First-principles data

clean Mo(110) surface, diethyl disulfide adsorbed, A = 1.12 nm², P = 10 Pa
functional: transition-state theory on r2SCAN+rVV10
log10 of the equilibrium fractional coverage by the intact molecule, ignoring reactions (250 °C): 0.0

Rh2 cluster adsorbed on monolayer MoSe2, most stable cluster geometry obtained, surface reaction not included
functional: PBEsol
remark: the same calculation in r2SCAN+rVV10 missed its lab check; rests on an intact structure that is metastable against reacting with the surface
binding energy per atom against isolated adatoms (positive if bound): 0.30 eV
energy to detach one atom as an isolated adatom: 0.60 eV
energy per atom relative to the bulk metal: 2.84 eV
binding energy per atom against free atoms (positive if bound): 3.84 eV

surface-bound CNH on silicon-terminated TaSi2(10-12)
functional: optB88-vdW//rev-vdW-DF2
remark: the same calculation in rev-vdW-DF2 missed its lab check
formation energy (against CH4(g), NH3(g) and H2(g)): 1.21 eV

monoclinic hafnium(IV) oxide, defect pair of an O vacancy defect and Zr at the Hf position (v_O–Zr_Hf), O site in a shell of 4 Hf, mean radius 2.20 Å, charge states +1 and 0 with net moments of 1 μB and 0 μB respectively, the +1 state being metastable
functional: HISS
remark: such values missed their lab check
emission width at 0 K (electron capture at charge +1): 0.49 eV

adlayer of CuCp on Al-terminated θ-CuAl2(001), 1.46 nm² of surface per periodic cell
functional: optB88-vdW//rev-vdW-DF2
remark: not checked against measurements
mean formation energy per adsorbate (0.7 per nm², against Cu(s), CH4(g) and H2(g)): 5.32 eV
mean formation energy per adsorbate (1.4 per nm², against Cu(s), CH4(g) and H2(g)): 5.30 eV
mean formation energy per adsorbate (2.1 per nm², against Cu(s), CH4(g) and H2(g)): 5.27 eV
mean formation energy per adsorbate (2.7 per nm², against Cu(s), CH4(g) and H2(g)): 5.24 eV
mean formation energy per adsorbate (3.4 per nm², against Cu(s), CH4(g) and H2(g)): 5.37 eV
mean formation energy per adsorbate (4.1 per nm², against Cu(s), CH4(g) and H2(g)): 5.48 eV

non-crystalline Ga-Zn oxide of metal composition Ga:Zn = 2:1, O atom (bonded to 2 Ga and 1 Zn; 2.97 Å from the defect) at an O vacancy holding one H (charge +1; as H on metal; the missing O was bonded to 2 Ga and 1 Zn; nearest metals Ga at 1.8 Å, Zn at 2.2 Å, Ga at 2.8 Å, Ga at 3.1 Å and Ga at 3.3 Å)
functional: r2SCAN
remark: such values missed their lab check; a learned potential made the glass
quadrupole coupling C_Q of ¹⁷O: 4.13 MHz
field-gradient asymmetry η: 0.78

clean Si(001)-(2×1) surface, band of the bend of SiH bonded to two Cl and Ge (the lower in wavenumber of 2 such; one mode per cell) at the reacting site after the step SiH2Cl2(g) → SiHCl2* + H* (at the two atoms of one dimer (bare Ge and bare Ge)), cell covering 2.4 square nanometres
functional: rev-vdW-DF2
remark: the product may have lower forms
harmonic wavenumber: 701 cm-1

first transition state in the aqueous cleavage of the Si-H bond of Si(SiH3)3-H (a cluster model of silicon) by HF2⁻ with NH4⁺, 3 further explicit waters, etchant at 1 mol/L, its parts already together, associative path; at this point: Si-F forms
functional: B3LYP-D4/C-PCM
Si-H distance (bond to the leaving group): 1.487 Å
magnitude of the imaginary frequency: 106 cm-1
Si-F distance (forming bond): 2.162 Å
angle between the forming bond and the bond to the leaving group: 80 degrees

the gas-phase dissociative electron attachment e⁻ + HfCp2(NH2) → HfCp(NH2)⁻ + Cp
functional: ωB97M-V//ωB97X-D3(BJ)
remark: not checked against measurements
thermochemical threshold energy at 0 K: 4.41 eV

hydrogen loss from EtCp on Rh(211) (EtCp_ad → cyclo[C(CHCH3)CHCHCHCH]_ad + H_ad)
functional: RPBE//rev-vdW-DF2
activation barrier from the adsorbed reactant: 0.50 eV

amorphous In-Ga-Zn oxide (In:Ga:Zn = 3:1:1), In atom (bonded to 6 O at 2.11 to 2.37 Å), defect-free, quenched sample 4
functional: HSE06 on r2SCAN geometries
remark: such values missed their lab check, which had only other elements; a learned potential made the glass
quadrupole coupling C_Q of ¹¹⁵In: 174 MHz

amorphous In-Ga-Zn oxide (In:Ga:Zn = 1:3:2), Zn atom (neighbours O at 1.90, 1.90 and 1.96 Å; nearest metal Zn at 2.74 Å; 2.41 Å from the defect) at an O vacancy (charge +2; the missing O was bonded to 1 In, 1 Ga and 1 Zn; nearest metals Zn at 2.4 Å, In at 2.9 Å, Ga at 3.2 Å, Ga at 3.3 Å and Ga at 3.4 Å)
functional: LAK on r2SCAN geometries
remark: such values missed their lab check; a learned potential made the glass
quadrupole coupling C_Q of ⁶⁷Zn: 49.9 MHz
field-gradient asymmetry η: 0.41

non-crystalline In-Zn oxide of metal composition In:Zn = 2:1, In atom (bonded to 6 O and 1 H; to 6 O without the defect; 2.10 Å from the defect) at interstitial H (charge -1; as H on metal; nearest metals In at 1.8 Å, In at 2.1 Å, In at 2.7 Å, Zn at 3.1 Å and Zn at 3.4 Å)
functional: LAK on r2SCAN geometries
remark: such values missed their lab check, which had only other elements; a learned potential made the glass; usually not the lowest form at this charge
quadrupole coupling C_Q of ¹¹⁵In: 161 MHz

displacement of 3 H2O from aqueous [Ga(H2O)6]³⁺ by one C4H4O5²⁻ ion to form [Ga(C4H4O5)(H2O)3]⁺, ligand, in any protonation state: L-malate
functional: ωB97M-V/SMD//B3LYP-D4 with no outer waters
remark: this method missed its lab check; the method's mean absolute error on like measurements is 8.1 log units
log10 of the binding constant at 25 °C: 24.2
standard Gibbs energy of reaction at 25 °C: -138.1 kJ/mol

LuNiB4 (space group Pbam), r2SCAN structure, axes c < a < b
functional: r2SCAN + Boltzmann transport with a constant relaxation time
remark: this method missed its lab check on Hall coefficients for a constant mean free path; the mean Hall coefficient's sign depends on the scattering that is assumed; so anisotropic that a polycrystal's value can lie far from the mean
ordinary weak-field Hall coefficient at 295 K (negative if electron-like) (field along a): -0.254 ×10⁻¹⁰ m³/C
ordinary weak-field Hall coefficient at 295 K (negative if electron-like) (field along b): -0.618 ×10⁻¹⁰ m³/C
ordinary weak-field Hall coefficient at 295 K (negative if electron-like) (field along c): 3.78 ×10⁻¹⁰ m³/C
ordinary weak-field Hall coefficient at 295 K (negative if electron-like) (averaged over directions): 0.970 ×10⁻¹⁰ m³/C

bare RuO2(110) surface
functional: r2SCAN ΔSCF on r2SCAN+rVV10 geometries
core-level O 1s binding energy (interior line, in the bulk, from the Fermi level, calibrated to one measured line): 529.36 eV